r2SCAN meta-GGA predicts that a free-standing 0.69 nm thick (100) film of NbAs in I41md (4 atomic layers, with 2.4 H atoms/nm² adsorbed in an ordered layer on the top face) has a z(H) − z(highest film atom) of 0.61 Å and a minimum distance between adsorbed H and its nearest Nb neighbor of 2.01 Å.
r2SCAN meta-GGA gives a freestanding (111) thin film (t = 0.62 nm) of cubic Cu in Fm-3m, #225 (3 atomic layers, with 9 H atoms/nm² adsorbed in an ordered layer on the top face) a z(H) − z(highest film atom) of 0.85 Å and a minimum distance between adsorbed H and its nearest Cu neighbor of 1.70 Å.
r2SCAN meta-GGA predicts that a freestanding (111) thin film (t = 1.76 nm) of cubic Rh in Fm-3m, #225 (8 atomic layers, with 8 H atoms/nm² adsorbed in an ordered layer on the top face) (remark: magnetic here, unlike the bulk, perhaps spuriously) has a z(H) − z(highest film atom) of 0.95 Å and a minimum distance between adsorbed H and its nearest Rh neighbor of 1.82 Å.
r2SCAN meta-GGA predicts that a freestanding (111) thin film (t = 0.69 nm) of cubic Al in Fm-3m, #225 (3 atomic layers, with 7.3 H atoms/nm² adsorbed in an ordered layer on the top face) (remark: the adsorbed layer is unstable against desorbing as molecules) has a z(H) − z(highest film atom) of 0.92 Å and a minimum distance between adsorbed H and its nearest Al neighbor of 1.90 Å.